First-principles data

At the a mean-field microkinetic model on optB88-vdW//rev-vdW-DF2 (worse than guessing on published processes) level, thermal ALD of Ni2Si on Ni-terminated δ-Ni2Si(100) (axes b < a < c) from Ni(EtCp)2, then SiH3Cl (doses: 10 Pa for 2 s then 100 Pa for 10 s, with 5 s purges) (remark: this model missed its lab check; growth from the precursor alone may be false; the model has no sink for the precursor's carbon, so any that stays limits growth; some by-products' volatility is assumed; saturation is unsure, as dense layers rebuild the surface; unlimited, CVD-like growth from an endless supply of gas, off the film's composition, with solid C favoured) shows a net Ni GPC at 300 °C of 5.2 atoms/nm², a net Si GPC at 300 °C of 10 atoms/nm², a net Ni GPC at 400 °C of 53 atoms/nm² and a net Si GPC at 400 °C of 100 atoms/nm².
At the a mean-field microkinetic model on r2SCAN+rVV10//rev-vdW-DF2 (worse than guessing on published processes) level, thermal ALD of NiSi2 on Si-terminated NiSi2(111) using NiCp2 followed by SiH2Cl2 (doses: 10 Pa for 2 s then 100 Pa for 10 s, with 5 s purges) (remark: this model missed its lab check; growth from the precursor alone may be false; the model has no sink for the precursor's carbon, so any that stays limits growth; some by-products' volatility is assumed; saturation is unsure, as dense layers rebuild the surface; no growth of NiSi2, with solid C favoured; that may be false, as this functional puts deposition too far uphill; not yet steady) shows a net Ni GPC at 400 °C of 0.062 atoms/nm² and a net Si GPC at 400 °C of 0.030 atoms/nm².